Computed values

[HSE12s] Cu2GeSeTe2 in Imm2, No. 44, (1 0 0) slab, 4.2 Å film (remark: doubtful: this k-mesh is coarse for a metal): ionisation energy = 5.4 eV